## CaCo₂P₂ (space group No. 139)
PBEsol+SOC results
magnetic moment: 0.2 μB per atom

## MnCo (space group No. 221)
LDA results
magnetic moment: 2.0 μB per atom

## Li₂MnBr₅ (space group No. 8)
HSE06 results
calculated energy gap: 1.7 eV

## Rh₇Zn (space group No. 225)
HSE12s results
volume per atom: 13 A^3/atom

## CsVAs₂O₇ (space group No. 5), +4.5% (010) biaxial strain
PET-OMat-S (machine-learned potential) results
volume per atom: 21 A^3/atom

## CdGa₂O₄ (space group No. 111)
r²SCAN results
remark: doubtful
directionally averaged hole effective mass (harmonic mean): 0.849 m₀

## Hg₂Mg₄S₂Te₃Se (space group No. 8)
GGA-PBEsol results
formation enthalpy: -0.8 eV/atom

## CsNaTlPO₄ (space group No. 82)
GGA-PBEsol results
CBM effective mass: 1.93 m₀